Calculated properties

r2SCAN ΔSCF on HSE06 geometries predicts that a Si atom (bonded to 4 O at 1.58 to 1.65 Å; 3.1 Å from the defect's centre; 4.7 Å into the amorphous SiO2 from the interface) at interstitial H (charge +1; 5.1 Å into the amorphous SiO2 from the interface) in a stack of Si(111) with an overlayer of SiO2 (remark: atoms' shifts narrowly missed their lab check; one small model of the interface; the frozen core made Si's shifts 12% too large in test molecules; includes this model's interface dipole) has a Si 2p binding energy minus its mean over interior atoms of the silicon without the defect of 4.68 eV.

r2SCAN ΔSCF on HSE06 geometries predicts that a Si atom (bonded to 4 C at 1.81 to 1.92 Å; bonded to the added C; 3.0 Å into the 4H-SiC from the interface at the Si face (0001) of 4H-SiC) at interstitial C (charge -1; spin moment 1 μB; 3.1 Å into the 4H-SiC from the interface at the Si face (0001) of 4H-SiC) in a stack of SiO2/4H-SiC stack with (0001) and (000-1) interfaces (remark: atoms' shifts narrowly missed their lab check; one small model of the interface; the mean of any spin-split line; the frozen core made Si's shifts 12% too large in test molecules) has a Si 2p BE shift (reference: mean peak position inside defect-free 4H-SiC) of -0.56 eV.

r2SCAN ΔSCF on HSE06 geometries gives a Si atom (bonded to 2 Si at 2.35 to 2.38 Å and 1 Ge at 2.39 Å; 2.1 Å from the defect's centre; 4.8 Å into the Si0.75Ge0.25 from the interface) at a Si vacancy (charge -2; 4.5 Å into the Si0.75Ge0.25 from the interface) in a stack of SiO2 on Si0.75Ge0.25(110) biaxially strained to the Si lattice constant (remark: atoms' shifts narrowly missed their lab check; one small model of the interface; the frozen core made Si's shifts 12% too large in test molecules) a Si 2p core-level shift (CLS) referenced to the same atom in the defect-free cell of -1.12 eV.

r2SCAN ΔSCF gives Y on Si's site in diamond cubic Si (Fd-3m) (charge -1, atom: Si with 3 Si at 2.33 to 2.34 Å and 1 Y at 2.78 Å, 2.8 Å from the defect) (remark: such values missed their lab check; one k-point can split like atoms by about 0.3 eV; the frozen core may make Si's shifts 10 to 20% too large) a ΔBE(Si 2p) vs. defect-free bulk of -1.07 eV, an initial-state component of the silicon 2p XPS chemical shift, referenced to the defect-free host of -1.05 eV and a final-state contribution to the Si 2p core-level shift relative to the perfect crystal of -0.02 eV.

PBEsol ΔSCF on HSE06 geometries gives a Si atom (bonded to 4 O at 1.60 to 1.64 Å; 5.1 Å into the amorphous SiO2 from the interface) in a stack of Si3N4 with an overlayer of SiO2 (model 2) (remark: atoms' shifts narrowly missed their lab check; one small model of the interface; the frozen core made Si's shifts 12% too large in test molecules; includes this model's interface dipole) a Si 2p chemical shift from the average binding energy in the bulk-like region of the amorphous Si3N4 of 1.64 eV, an initial-state shift ΔEB of the Si 2p level relative to its mean in the interior of the amorphous Si3N4 of 0.67 eV and a Si 2p binding-energy shift due to final-state effects (reference: average line inside the amorphous Si3N4 film) of 0.97 eV.

r2SCAN ΔSCF predicts that a substitutional As impurity at the O site in alpha-quartz silicon(IV) oxide (P3_221) (charge -1, atom: Si with 3 O at 1.64 to 1.66 Å and 1 As at 2.19 Å, 2.2 Å from the defect) (remark: such values missed their lab check; the frozen core may make Si's shifts 10 to 20% too large) has a ΔBE(Si 2p) vs. defect-free bulk of -2.33 eV, an initial-state component of the silicon 2p XPS chemical shift, referenced to the defect-free host of -1.59 eV and a final-state contribution to the Si 2p core-level shift relative to the perfect crystal of -0.74 eV.

HSE06 ΔSCF gives a Si atom (bonded to 3 N at 1.73 to 1.83 Å and 1 Si at 2.35 Å; 1.4 Å into the amorphous Si4O5N2 from the interface) in a stack of Si(001) with an overlayer of Si4O5N2 (remark: atoms' shifts narrowly missed their lab check; one small model of the interface; the frozen core made Si's shifts 12% too large in test molecules; includes this model's interface dipole) a ΔBE(Si 2p) vs. the mean in the Si interior of 2.53 eV.

PBEsol ΔSCF on HSE06 geometries predicts that a Si atom (bonded to 1 H at 1.53 Å and 3 O at 1.60 to 1.61 Å; bonded to the added H; 1.2 Å into the amorphous SiO2 from the interface) at an O vacancy with added H (charge +1; 0.4 Å into the amorphous SiO2 from the interface) in a stack of amorphous InGaZnO4 with an amorphous SiO2 overlayer (remark: atoms' shifts narrowly missed their lab check; one small model of the interface; the frozen core made Si's shifts 12% too large in test molecules) has a ΔBE(Si 2p) vs. the interior mean of defect-free amorphous SiO2 of -0.39 eV, an initial-state contribution to the Si 2p core-level shift relative to the mean line position inside defect-free amorphous SiO2 of 0.19 eV and a final-state term in ΔEB(Si 2p), taking the interior mean of the defect-free amorphous SiO2 as zero of -0.58 eV.

HSE06 ΔSCF predicts that a Si atom (bonded to 1 H at 1.59 Å and 4 O at 1.64 to 1.81 Å; bonded to the added H; 2.4 Å into the amorphous SiO2 from the interface) at interstitial H (charge -1; 0.9 Å into the amorphous SiO2 from the interface) in a stack of amorphous SiO2 with an amorphous HfO2 overlayer (remark: atoms' shifts narrowly missed their lab check; one small model of the interface; the frozen core made Si's shifts 12% too large in test molecules; not converged with the cell's size) has a Si 2p core-level shift (CLS) referenced to the same atom in the defect-free cell of -0.33 eV.

r2SCAN ΔSCF on HSE06 geometries gives a Si atom (bonded to 4 O at 1.61 to 1.65 Å; 2.0 Å into the amorphous SiO2 from the Si/SiO2 interface at the channel's upper face) in a stack of HfO2/nitrided SiO2 on Si(001) (remark: atoms' shifts narrowly missed their lab check; one small model of the interface; the frozen core made Si's shifts 12% too large in test molecules; includes this model's interface dipole) a ΔBE(Si 2p) vs. the mean in the Si interior of 4.11 eV.

r2SCAN ΔSCF on HSE06 geometries predicts that a Si atom (bonded to 3 O at 1.64 to 1.72 Å and 1 Al at 2.58 Å; 1.3 Å from the defect's centre; 0.2 Å into the amorphous SiO2 from the interface) at an O vacancy (charge 0; 0.5 Å into the amorphous SiO2 from the interface) in a stack of amorphous SiO2 with an amorphous Al2O3 overlayer (remark: atoms' shifts narrowly missed their lab check; one small model of the interface; the frozen core made Si's shifts 12% too large in test molecules) has a Si 2p core-level shift (CLS) referenced to the same atom in the defect-free cell of -0.70 eV.